DFT results

BaTiO3 [Amm2], +1.5% shear strain between [010] and [100] | PET-OMat-S (machine-learned potential) | energy relative to the unstrained cell: 0.999 meV/atom | shear stress: 1.574 GPa
Ca2NiN2 [I4/mmm], +3.6% shear strain between [001] and [110] | LDA+U | largest spin moment on one atom: 1.188 μB
NbMoSe4 [P-3m1] | r²SCAN-L | density of states within about 0.4 eV of the Fermi level: 0.401 states/eV per atom
LiVPtZn [F-43m] | PBEsol+DMFT | largest lasting moment of a d shell in the paramagnet: 0.200 μB | largest instantaneous moment of a d shell: 2.101 μB | mass enhancement of the quasiparticles: 1.307
cubic Br3 Hg1 Na1 [Pm3̄m] | r²SCAN | density: 4.521 g/cm³ | mean distance to the nearest neighbour: 3.000 Å | lattice constant a: 5.542 Å | mean distance from the Na site to its 12 nearest neighbours: 3.918 Å
Sc4RhCu2Al [R-3m] | PBEsol | energy of formation: -0.50 eV/atom
monoclinic Ir2 Pb5 [C2/c] | r²SCAN | volume: 24.6 Å³/atom
8H-SiC, +3.6% shear strain between [11-20] and [1-100] | G0W0+BSE | median energy of the optical transitions: 7.421 eV
tetragonal Au1 Ir3 [I4/mmm] | PBEsol | lowest optical phonon at the zone centre (negative if imaginary): 130.7 cm⁻¹
rhombohedral Sc2 Se1 Te2 [R3m] | r²SCAN+rVV10 | volume: 28.0 Å³/atom
monoclinic Ag2 Au9 Ni1 [C2/m] | HISS | density of states within about 0.4 eV of the Fermi level: 0.268 states/eV per atom
orthorhombic C3 Hf4 O1 [Cmmm] | MACE-MPA-0 (machine-learned potential) (remark: without LO-TO splitting) | top optical phonon: 622 cm-1
trigonal Co2 Ni3 Pt1 [P3m1] | WC | volume: 11.6 Å³/atom
HfPd4Sn3 [R-3m], on the lattice of HfPd4Al3 | PBEsol+SOC | density of states within about 0.2 eV of the Fermi level: 0.388 states/eV per atom
orthorhombic Ni1 Si2 Ti1 [Pmn2₁] | PBEsol | volume: 12.7 Å³/atom
Y2TeS [P63/mmc] | HSE06 | elastic constant C33: 139.8 GPa | elastic constant C44: 69.60 GPa | Poisson's ratio (Hill average): 0.256 | longitudinal speed of sound in a polycrystal: 5.017 km/s | transverse speed of sound in a polycrystal: 2.872 km/s | elastic Debye temperature: 326.8 K